formula & symmetry & system & method & remark & quadrupole coupling eQVzz/h of ⁹¹Zr [MHz] & net spin on the atom (in its Voronoi cell) [electrons] \\
\hline
monoclinic ZrO2 & P21/c & Sc on Zr's site next to Ti on Zr's site, charge 0, spin 1/2, about C1 symmetry, nucleus: Zr with 7 O at 2.04 to 2.26 Å, 2.18 Å from the atom with the most spin & DD-PBE0 on HSE06 geometries & a lower, rearranged state exists & 13.8 & -0.012 \\